Computed values

Q: What does HSE06 give for ordered PbZr0.5Ti0.5O3 in Pmm2, no. 25?
A: The calculated minimum vertical band gap is 3.705 eV.

Q: What does r²SCAN give for ScNiP in F-43m, no. 216?
A: The bulk modulus B0 is 129 GPa.

Q: What does r²SCAN give for CSi7 in P-43m?
A: The bulk modulus B0 is 113 GPa.

Q: What does MS2 give for Rb2FCl in P4/mmm, no. 123 (remark: doubtful)?
A: The hole eff. mass (directional harmonic avg.) is 4.689 m0.